We ran harmonic transition-state theory on RPBE//rev-vdW-DF2 on SiH* → H* + Si* on O-precovered Mo(110) (10.7 O/nm²) (1.12 nm² cell) (remark: the layer rearranges into a lower form than its reference; the layer has a lower arrangement that the search missed; the barrier may be far too high, as the path may not begin at the reactant's lowest pose; the layer rearranges into a higher form than its reference, and a lower one may exist; the saddle is mainly another motion than the bond's breaking) and found that its base-10 logarithm of the per-site reverse rate constant in s⁻¹ at 300 °C and unit coverages is 10.0.